Computed values

GGA-PBE run on NaLiTa₂O₆ [R3, no. 146] finished: C13 = 62.61 GPa, C33 = 221.1 GPa, C44 = 64.58 GPa, Voigt-Reuss-Hill Poisson ratio ν_VRH = 0.226, speed of sound (longitudinal, polycrystalline) = 5.400 km s⁻¹, polycrystalline transverse sound velocity = 3.215 km s⁻¹